When TiV2C2 (Immm) is calculated with r²SCAN, the bulk modulus is 213 GPa.